DFT results

PET-MAD-S 1.6 (machine-learned potential) run on Nb3C2 (C2/m, monoclinic) finished: compression modulus = 219 GPa
PBEsol run on SnB2TiO6 (R-3, rhombohedral) finished: compression modulus = 119 GPa
PET-MAD-S 1.6 (machine-learned potential) run on Rb2PbCd2S4 (C2/m, monoclinic) finished: compression modulus = 29 GPa
PBEsol run on Mg2La3In (Cmmm, orthorhombic) finished: compression modulus = 40 GPa